Q: What does optB86b-vdW on r2SCAN geometries give for vacancy-mediated Os diffusion in zirconium nitride (Fm$\bar{3}$m) (on N's site, paired with a vacancy of N) (remark: not checked against measurements)?
A: The solute-vacancy binding energy (positive if they attract) is 0.03 eV.